C1 Ge3 O8 (C2, No. 5) by GGA-PBEsol -> K0 45 GPa
Ba3SrAg4Se6 (Cm), -0.5% biaxial strain in the (100) plane by r²SCAN -> frequency of the lowest Γ-point optical mode (negative values denote imaginary frequencies) 37.01 1/cm
Ba1 Ca1 O6 Ra1 Se1 (F-43m, No. 216), lattice fixed to that of BaRaCaTeO₆ by r²SCAN -> frequency of the lowest Γ-point optical mode (negative values denote imaginary frequencies) 93.45 1/cm, average electronic part of the relative permittivity 3.879, directionally averaged long-wavelength refractive index 1.970, birefringence n∥ − n⊥ relative to the optic axis 0.000
Hg6 Se1 Te5 (Pmm2, No. 25) by GGA-PBEsol -> cell volume per atom 33.5 Å3/atom